Task: estimate the AM05 result for Mn3Co2IrGe6 (Cmmm).
Answer: calculated energy band gap 0.00 eV

Task: estimate the PBE result for ordered Hf0.75Ti0.25N (Pm-3m).
Answer: density of states N(E) averaged over approximately EF ± 0.2 eV 0.385 states/eV per atom, isotropic shear modulus μ (Hill approximation) 166.4 GPa, Young's modulus E in the Hill approximation 414.5 GPa, C11 592.1 GPa, C12 110.5 GPa and C44 129.5 GPa

Task: estimate the PBE result for ordered Si0.5Ge2.5N4 (Pm) ((001) plane strained biaxially by +1.6%, remaining dimensions unchanged).
Answer: E_strain 7.864 meV per atom and average in-plane stress (σxx + σyy)/2 (tensile > 0) 6.706 GPa

Q: What does rev-vdW-DF2 give for 6H-SiC (initial structure: P63mc, variant 2)?
A: The polycrystalline longitudinal sound velocity is 12.08 km s⁻¹, the transverse sound velocity vt of the polycrystalline aggregate is 7.670 km s⁻¹ and the θD from the mean sound velocity is 1149 K.
As measured, it has a longitudinal speed of sound of 13260 m/s (6H, 300 K) and a Debye temperature of 1200 K (6H, 300 K). As measured, SiC (phase not stated) has a transverse speed of sound of 7600 m/s (ceramic, 1.8% porosity).

Task: estimate the PBEsol result for In2AuSn (P3m1) (remark: doubtful: it includes the strain energy of another functional's geometry).
Answer: enthalpy of formation -0.02 eV atom⁻¹

Q: What does SevenNet-l3i5 (machine-learned potential) give for PdNiSi2 (P21/m)?
A: The bulk elastic modulus is 156 GPa.

Q: What does HSE06@PBE give for a nanosheet of WMoSe3Te (+1.5% in-plane uniaxial strain perpendicular to the shortest lattice vector) (remark: doubtful)?
A: The valence band maximum below the vacuum level is 5.43 eV.

Task: estimate the rev-vdW-DF2 result for ordered WSe1.5Te0.5 (P3m1) (uniaxial strain ∥ [1-100]: +2.4%, transverse dimensions constant).
Answer: mean nearest-neighbour distance 2.585 Å, minimum distance from W to its nearest neighbors 2.553 Å and longest W bond length in the first coordination shell 2.734 Å